Simulation summary

At the level of a mean-field microkinetic model on optB88-vdW//rev-vdW-DF2 (worse than guessing on published processes), thermal ALD of CoSi2 on Co/Si-terminated CoSi2(110) using CpCo(CO)2 followed by SiH3N(CH3)2 (doses: 10 Pa for 2 s then 100 Pa for 10 s, with 5 s purges) (remark: this model missed its lab check; the precursor already loosens a ligand as it lands; the model has no sink for the precursor's carbon, so any that stays limits growth; no growth of CoSi2, with solid C favoured; that may be false, as this functional puts deposition too far uphill) shows a net Co atom uptake per ALD cycle at 400 °C of 0.00 atoms/nm² and a net Si atom uptake per ALD cycle at 400 °C of 0.00 atoms/nm².
At the level of a mean-field microkinetic model on r2SCAN+rVV10//rev-vdW-DF2 (worse than guessing on published processes), Co grown on Co(0001) by thermal ALD from CoCp(CO)2 and HCHO (doses: 10 Pa for 2 s then 100 Pa for 10 s, with 5 s purges) (remark: this model missed its lab check; the model has no sink for the precursor's carbon, so any that stays limits growth; saturation is unsure, as dense layers rebuild the surface; no growth of Co, with solid C favoured; that may be false, as this functional puts deposition too far uphill; a gap in growth may be false, as a full layer can jam in the model) shows a net Co atom uptake per ALD cycle at 300 °C of 0.0075 atoms/nm² and a net Co atom uptake per ALD cycle at 400 °C of 0.0089 atoms/nm².